Calculated properties

DFT (PBEsol) gives UK$_{2}$Br$_{6}$ [Fm$\bar{3}$m] a theoretical density of 4.246 g/cm³, an average nearest-neighbour interatomic distance of 2.977 Å, a lattice parameter a of 10.76 Å and a mean K–neighbor distance (12 nearest neighbors) of 3.804 Å.

HSE06 hybrid DFT predicts that Fr<sub>2</sub>NaLiTe<sub>2</sub> [#115] has a theoretical density of 5.125 g/cm³, an average nearest-neighbour interatomic distance of 3.350 Å, a mean Na–neighbor distance (4 nearest neighbors) of 3.063 Å and a mean Li–neighbor distance (4 nearest neighbors) of 3.063 Å.

r2SCAN+D3(BJ) gives Nb<sub>2</sub>VS<sub>6</sub> [#162] a theoretical density of 4.161 g/cm³, an average nearest-neighbour interatomic distance of 2.427 Å, a lattice parameter a of 5.842 Å, a unit-cell edge length c of 5.794 Å, a mean V–neighbor distance (6 nearest neighbors) of 2.419 Å and a mean Nb–neighbor distance (6 nearest neighbors) of 2.454 Å.

r2SCAN meta-GGA predicts that Sc8As3PSe4 [R-3m] has a theoretical density of 4.764 g/cm³, an average nearest-neighbour interatomic distance of 2.683 Å, a lattice parameter a of 7.689 Å, a unit-cell edge length c of 19.02 Å, a mean As–neighbor distance (6 nearest neighbors) of 2.678 Å and a mean P–neighbor distance (6 nearest neighbors) of 2.627 Å.

r2SCAN meta-GGA gives Y<sub>4</sub>Hf<sub>2</sub>As<sub>5</sub>P [#8] a theoretical density of 6.918 g/cm³, an average nearest-neighbour interatomic distance of 2.776 Å, a lattice parameter a of 20.79 Å, a b-axis lattice constant of 3.973 Å, a unit-cell edge length c of 6.887 Å and a lattice parameter β (conventional cell) of 109.3 °.

DFT (PBEsol) gives CdHgZn<sub>2</sub>Te<sub>3</sub>Se [#6] a theoretical density of 6.350 g/cm³, an average nearest-neighbour interatomic distance of 2.595 Å, a lattice parameter a of 7.187 Å, a b-axis lattice constant of 4.368 Å, a unit-cell edge length c of 7.544 Å and a lattice parameter β (conventional cell) of 90.01 °.

HSE06 hybrid DFT predicts that Cd3Zn2Se3S2 [Cm] has a theoretical density of 5.097 g/cm³, an average nearest-neighbour interatomic distance of 2.474 Å, a lattice parameter a of 21.66 Å, a b-axis lattice constant of 4.122 Å, a unit-cell edge length c of 5.820 Å and a lattice parameter β (conventional cell) of 105.4 °.

DFT (PBEsol) predicts that Fr3CsCuBr3 [Amm2] has a theoretical density of 4.740 g/cm³, an average nearest-neighbour interatomic distance of 3.610 Å, a lattice parameter a of 5.150 Å, a b-axis lattice constant of 14.54 Å, a unit-cell edge length c of 10.34 Å and a mean Fr–neighbor distance (6 nearest neighbors) of 3.651 Å.

r2SCAN meta-GGA predicts that Ca<sub>2</sub>MgHf<sub>9</sub>N<sub>3</sub> [#164] has a theoretical density of 10.38 g/cm³, an average nearest-neighbour interatomic distance of 2.451 Å, a lattice parameter a of 6.416 Å, a unit-cell edge length c of 7.865 Å, a mean Mg–neighbor distance (12 nearest neighbors) of 3.182 Å and a mean Ca–neighbor distance (12 nearest neighbors) of 3.224 Å.

r2SCAN meta-GGA predicts that Nb<sub>2</sub>CoIr [#31] has a theoretical density of 11.84 g/cm³, an average nearest-neighbour interatomic distance of 2.573 Å, a lattice parameter a of 4.316 Å, a b-axis lattice constant of 5.341 Å, a unit-cell edge length c of 5.316 Å and a mean Co–neighbor distance (11 nearest neighbors) of 2.734 Å.

r2SCAN meta-GGA predicts that Y<sub>3</sub>ScRu<sub>6</sub>Ni<sub>2</sub> [#160] has a theoretical density of 8.599 g/cm³, an average nearest-neighbour interatomic distance of 2.739 Å, a lattice parameter a of 5.187 Å, a unit-cell edge length c of 25.75 Å, a mean Sc–neighbor distance (16 nearest neighbors) of 3.073 Å and a mean Y–neighbor distance (16 nearest neighbors) of 3.094 Å.

r2SCAN meta-GGA gives In<sub>3</sub>Ga<sub>3</sub>P<sub>2</sub>As<sub>4</sub> [#6] a theoretical density of 5.147 g/cm³, an average nearest-neighbour interatomic distance of 2.469 Å, a lattice parameter a of 7.151 Å, a b-axis lattice constant of 4.094 Å, a unit-cell edge length c of 10.09 Å and a lattice parameter β (conventional cell) of 90.37 °.

r2SCAN meta-GGA predicts that Mg<sub>4</sub>Zn<sub>3</sub>HgF<sub>8</sub> [#166] has a theoretical density of 4.127 g/cm³, an average nearest-neighbour interatomic distance of 2.225 Å, a lattice parameter a of 5.965 Å, a unit-cell edge length c of 25.30 Å, a mean Hg–neighbor distance (12 nearest neighbors) of 3.332 Å and a mean Zn–neighbor distance (12 nearest neighbors) of 3.332 Å.

r2SCAN meta-GGA gives Zr3TiFe2As3 [Amm2] a theoretical density of 7.338 g/cm³, an average nearest-neighbour interatomic distance of 2.600 Å, a lattice parameter a of 3.640 Å, a b-axis lattice constant of 11.97 Å, a unit-cell edge length c of 6.835 Å and a mean Ti–neighbor distance (11 nearest neighbors) of 2.856 Å.

HSE06 hybrid DFT predicts that KMgSbBr<sub>4</sub>Cl<sub>2</sub> [#5] has a theoretical density of 3.144 g/cm³, an average nearest-neighbour interatomic distance of 2.685 Å, a lattice parameter a of 6.919 Å, a b-axis lattice constant of 12.21 Å, a unit-cell edge length c of 7.209 Å and a lattice parameter β (conventional cell) of 93.28 °.

DFT (PBEsol) predicts that MnFe<sub>4</sub>Ge<sub>3</sub> [#229] has a theoretical density of 9.140 g/cm³, an average nearest-neighbour interatomic distance of 2.446 Å, a lattice parameter a of 5.649 Å, a mean Mn–neighbor distance (8 nearest neighbors) of 2.446 Å and a mean Fe–neighbor distance (8 nearest neighbors) of 2.446 Å.

HSE06 hybrid DFT predicts that BaSrLa<sub>2</sub>CoTe<sub>2</sub>O<sub>12</sub> [#146] has a theoretical density of 6.553 g/cm³, an average nearest-neighbour interatomic distance of 2.059 Å, a lattice parameter a of 5.687 Å, a unit-cell edge length c of 27.39 Å, a mean Ba–neighbor distance (6 nearest neighbors) of 2.735 Å and a mean Sr–neighbor distance (6 nearest neighbors) of 2.595 Å.

r2SCAN+D3(BJ) gives H<sub>4</sub>MnSOCl<sub>2</sub> [#5] a theoretical density of 2.242 g/cm³, an average nearest-neighbour interatomic distance of 1.523 Å, a lattice parameter a of 7.006 Å, a b-axis lattice constant of 10.41 Å, a unit-cell edge length c of 3.624 Å and a lattice parameter β (conventional cell) of 94.51 °.

r2SCAN meta-GGA predicts that Sc<sub>8</sub>MnFeCu<sub>6</sub> [#69] has a theoretical density of 5.127 g/cm³, an average nearest-neighbour interatomic distance of 2.782 Å, a lattice parameter a of 6.488 Å, a b-axis lattice constant of 9.226 Å, a unit-cell edge length c of 18.43 Å and a mean Fe–neighbor distance (8 nearest neighbors) of 2.805 Å.

r2SCAN meta-GGA gives MgZn<sub>4</sub>CdHg<sub>4</sub>Se<sub>4</sub>Te<sub>6</sub> [#1] a theoretical density of 6.337 g/cm³, an average nearest-neighbour interatomic distance of 2.595 Å, a lattice parameter a of 7.589 Å, a b-axis lattice constant of 8.822 Å, a unit-cell edge length c of 9.803 Å and a mean Cd–neighbor distance (4 nearest neighbors) of 2.807 Å.

r2SCAN meta-GGA gives Hf<sub>2</sub>ZrTiO<sub>2</sub> [#12] a theoretical density of 9.913 g/cm³, an average nearest-neighbour interatomic distance of 2.269 Å, a lattice parameter a of 10.21 Å, a b-axis lattice constant of 6.326 Å, a unit-cell edge length c of 7.482 Å and a lattice parameter β (conventional cell) of 132.9 °.

HSE06+D3 gives La2H4BrCl [P2/m] a theoretical density of 4.556 g/cm³, an average nearest-neighbour interatomic distance of 2.496 Å, a lattice parameter a of 6.929 Å, a b-axis lattice constant of 4.004 Å, a unit-cell edge length c of 10.65 Å and a lattice parameter β (conventional cell) of 101.5 °.

r2SCAN meta-GGA predicts that Pt<sub>3</sub>ZnPb<sub>2</sub> [#63] has a theoretical density of 14.66 g/cm³, an average nearest-neighbour interatomic distance of 2.664 Å, a lattice parameter a of 11.83 Å, a b-axis lattice constant of 7.337 Å, a unit-cell edge length c of 5.559 Å and a mean Pb–neighbor distance (6 nearest neighbors) of 2.833 Å.

DFT (PBEsol) gives YSiGeTaO<sub>8</sub> [#119] a theoretical density of 6.031 g/cm³, an average nearest-neighbour interatomic distance of 1.774 Å, a lattice parameter a of 6.718 Å, a unit-cell edge length c of 6.083 Å, a mean Si–neighbor distance (4 nearest neighbors) of 1.653 Å and a mean Ge–neighbor distance (4 nearest neighbors) of 1.743 Å.